Calculated properties

## film of Fe₂B(101) on Rb₂HgO₂(001)
r2SCAN+rVV10 with HSE06 band edges results
remark: this method failed a lab check: a barrier's change between two metals on one substrate
Schottky barrier Φ_n: 1.50 eV
Schottky barrier Φ_p: 1.89 eV

## AlGaN₂(101̄0) contacted by NbGa₃
r2SCAN with HSE06 band edges results
remark: this method failed its lab check
Schottky barrier Φ_n: 1.62 eV
Schottky barrier Φ_p: 2.57 eV

## Ir3Al on amorphous HfO2
r²SCAN results
remark: a learned potential made the glass; this method failed a lab check: effective work function on HfO₂
effective work function (EWF): 4.429 eV

## TiN(001)/InP(001) heterojunction with Ge replacing In at the interface, 1.43×10¹⁴ per cm²
HSE results
remark: a nearly equal site gives another shift; an idealized interface; the same calculation in r2SCAN failed its lab check on Si and Ge
energy at the In site in bulk InP relative to the main interface site: 0.47 eV
energy to move the impurity from the main interface site to the In site in the fourth atomic layer of InP: 0.04 eV
solute energy relative to the main interface site (substituted for In, second atomic layer on the InP side): 0.00 eV

## NiSi(101)/Si(111) interface with interstitial Cl, 1.95×10¹⁴ per cm²
HSE results
remark: another sort of site lies lower; a lone dopant may differ; an idealized interface; the same calculation in r2SCAN failed its lab check
electron Schottky barrier height: 0.79 eV
valence-band Schottky barrier: 0.37 eV

## CdTe(001) contacted by Zr₅Si₃
r²SCAN results
interfacial energy σ: 0.32 J/m^2

## KCl(110) (rock salt type)/CuPd(110) interface
r2SCAN+rVV10 results
interface distance d_int: 2.57 angstrom

## ScTaO₄ on 4H-SiC
r²SCAN results
remark: a learned potential made the glass
dielectric layer mass density: 5.611 g/cm^3
ion-clamped dielectric constant of the insulator: 3.879